First-principles data

Q: What does HSEsol give for InAlO₃ in R32 (R32 ordering, 12% unlike pairs) (remark: doubtful: it includes the strain energy of another functional's geometry)?
A: The relative energy taking the R32 atomic ordering with 75% unlike-species pairs as zero is 7.890 meV/atom.